Calculated properties

## F-substituted Cl:Si(100)-(2×1) (5.1 F/nm² replacing Cl, originally one Cl per dimer atom), recoil ejection of F from the surface, F coordinated to 1 Si of the surface and sitting 0.42 Å below the top atom, one run after a 6.879 eV kick straight out along the normal, lateral cell area 1.18 nm², 0 K
r²SCAN molecular dynamics results
greatest force pulling the F back: 4.17 eV/Å
rise of the F at the greatest force: 0.45 Å
angle of its flight from the normal (as the F comes clear): 18 degrees
kinetic energy of its lateral motion (as the F comes clear): 0.07 eV
kinetic energy of the slab (as the F comes clear): 0.33 eV
largest displacement in the slab (as the F comes clear): 0.49 Å